Computed values

A surface Cu atom (bonded to 9 Cu, and to 2 Si of the adsorbate; 0.1 Å above the adsorbate-free surface's top heavy atom; one of 2 alike) beside intact adsorbed Si3H8 on bare Cu(111) surface (1.14 nm⁻² coverage) was studied in RPBE ΔSCF on r2SCAN+rVV10 geometries (remark: its lab check passed, but had no case like this; partly dissociated, with a bond stretched by over 18%), where its Fermi-referenced Cu 2p3/2 XPS binding energy calibrated to a single measured peak equals 933.43 eV and its Cu 2p3/2 CLS relative to the substrate component equals 0.62 eV.